DFT results

[HSE06+D3(BJ)] (111) cubic Ag2O surface, 13.6 Å film: VBM depth below vacuum = 5.44 eV
[PET-OMat-S (machine-learned potential)] ordered Zr0.25Ti0.75Si2 in Amm2, neutral vacancy on the Si sublattice (next to 2 Si, 4 Ti and 2 Zr), 36-atom cell, from the pure elements: formation energy = 1.04 eV
[GGA-PBEsol] (010) ordered Mg0.5Zn0.5O surface in Cm, 4.9 Å film: VBM depth below vacuum = 5.65 eV
[GGA-PBEsol] Ga5AlAs6 in P3m1, neutral vacancy on the As sublattice (site 2 of 6), 36-atom cell, from the pure elements (remark: doubtful): formation energy = 3.07 eV
[r²SCAN] Zr4CN3 in P2/m, Se substituting for N (site 1 of 3), 1 in 12: lattice parameter a = 5.622 angstrom, lattice parameter b = 3.248 angstrom, cell length c = 5.634 angstrom, average nearest-neighbor distance at the 6-coordinate dopant site = 2.544 angstrom, ΔV_atom/V_atom = 4.336 %
[HSE06@PBE] ordered GeS0.5Se1.5 in C2, Se-site As (site 1 of 2), 8.33% As: theoretical largest spacing between adjacent energy levels near the Fermi level = 1.307 eV, theoretical E_gap (HOMO-LUMO) = 1.307 eV, net spin magnetisation per cell = 1 μB, maximum local spin moment = 0.278 μB
[PET-OMat-S+D3(BJ) (machine-learned potential)] SnSb2Se2Te2 in R3m (remark: without LO-TO splitting): ω_max(Γ) = 178 cm⁻¹
[PET-OMAD-S (machine-learned potential)] Ti2CSn MAX phase in P63/mmc, neutral vacancy on the Sn sublattice, under +1.6% of biaxial strain in the (0001) plane (on the ordered crystal's own axes), 32-atom cell, from the pure elements: formation energy = 2.04 eV
[PET-OMAD-S (machine-learned potential)] chalcopyrite CdGeP2 in I-42d, Cd-site Au, 1 in 8: ΔE_sub = 0.37 eV
[GGA-PBE] BiSb3Te4Se2, neutral antisite Sb on the Se sublattice (site 2 of 2) in a sheet, 20-atom cell (remark: doubtful: the moment doesn't fit the electron count, so bands are partly filled on this k-mesh): net spin magnetisation per cell = 0.768 μB, maximum local spin moment = 0.085 μB
[optB88-vdW] MgLaAuAl in F-43m, neutral antisite La on the Al sublattice, 32-atom cell, from the pure elements (remark: doubtful: it includes the strain energy of another functional's geometry): formation energy = 1.09 eV
[LDA] bcc Fe, substitutional Mn impurity, 1 in 32: density of states within about 0.4 eV of the Fermi energy = 1.029 states/eV per atom, spin polarisation of the electronic states near the Fermi level = 30.37 %, net spin magnetisation per cell = 66.74 μB, maximum local spin moment = 2.246 μB
[GGA-PBE] GaAl3O6 in R3, neutral O vacancy (site 2 of 2), 40-atom cell, from the pure elements (remark: doubtful: it includes the strain energy of another functional's geometry): formation energy = 6.39 eV
[r²SCAN] Zn3Al2SnO8 in Cm, Al-site Pb (site 2 of 2), 1 in 4: ΔE_sub = 7.46 eV
[r²SCAN] ordered Al0.75In0.25N in P-43m, In-site Fe, 1 in 4: lattice parameter a = 4.494 angstrom, average nearest-neighbor distance at the 4-coordinate dopant site = 1.968 angstrom, ΔV_atom/V_atom = -1.869 %
[GGA-PBEsol] (10-10) β-CuI surface in P63mc, 14.5 Å film: VBM depth below vacuum = 4.64 eV; vs observed: CuI (F-43m): ionisation energy = 6 eV (photoemission threshold)
[MACE-MPA-0 (machine-learned potential)] (100) orthorhombic Ni2Ge surface, 7.7 Å film: surface energy per unit area = 1.31 J/m^2
[r²SCAN] AlAs, (110) film, about 12 Å thick: lattice parameter a = 4.014 angstrom, lattice parameter b = 5.676 angstrom, average nearest-neighbor distance ⟨d_NN⟩ = 2.437 angstrom, thickness d from the bottommost to the topmost atom = 10.47 angstrom
[GGA-PBEsol] InAlSe3 in R3c: E_form = -0.62 eV/atom
[r²SCAN] Pb6S5Se in P2/m, Pb-site Ge (site 1 of 4), 1 in 12: lattice parameter a = 7.334 angstrom, lattice parameter b = 4.268 angstrom, cell length c = 10.34 angstrom, average nearest-neighbor distance at the 6-coordinate dopant site = 2.932 angstrom, ΔV_atom/V_atom = -0.473 %
[GGA-PBE] Ta2NbC3 in Immm, (001) surface, 19.0 Å film: surface energy per unit area = 3.29 J/m^2
[r²SCAN] (100) ordered Zr0.5Ti0.5O2 surface in Pmn21, 5.8 Å film: VBM depth below vacuum = 7.82 eV
[PET-OMat-S+D3(BJ) (machine-learned potential)] Ga2TeSe in P3m1, sheet, 1 layer: energy of cleavage = 0.31 J/m^2
[HSE06@PBE] Y2STe2 in Amm2: theoretical band gap = 1.50 eV
[optB88-vdW] ordered MoSe0.5Te1.5 in P3m1, Te-site Bi (site 1 of 3), 1 in 12: theoretical largest spacing between adjacent energy levels near the Fermi level = 0.335 eV, theoretical E_gap (HOMO-LUMO) = 0.000 eV
[r²SCAN] LuYO3 in Cm: theoretical band gap = 4.36 eV
[GGA-PBEsol] (010) ordered In0.5Al0.5P0.5As0.5 surface in Pm, 6.1 Å film: electron affinity χ = 4.91 eV
[GGA-PBEsol] MgGeO3 in C2/m: minimum nearest-neighbour distance = 1.755 angstrom
[SevenNet-l3i5 (machine-learned potential)] (110) ordered Mg0.75Zn0.25O surface in P4/mmm, 4.2 Å film: surface energy per unit area = 0.78 J/m^2
[vdW-DF2] (001) SeS surface in P4/mmm, 11.0 Å film: work function φ = 5.35 eV
[r²SCAN] Sb2Te3, 2D sheet: electron affinity χ = 4.22 eV
[r²SCAN] SnSi3 in P1, P substituting for Si (site 9 of 9), 1 in 18 (remark: doubtful: it includes the strain energy of another functional's geometry): ΔE_sub = 0.05 eV